Simulation summary

| Formula | Space group | Case | Method | Result |
|---|---|---|---|---|
| LiLa2TaO6 | P21/c | +2% biaxial strain in the (001) plane | PBEsol | electron effective mass 2.16 m_e |
| tetragonal MgSnSe2 | P4mm | - | r2SCAN+rVV10 | calculated band gap 0.63 eV |
| rhombohedral InBiSe2Te | R3m | - | PET-OMAD-S+D3(BJ) (machine-learned potential) | bulk modulus 49 GPa |
| hexagonal W4V9As | P63/mmc | - | PBE | lattice constant a 7.805 Å; lattice constant c 8.236 Å |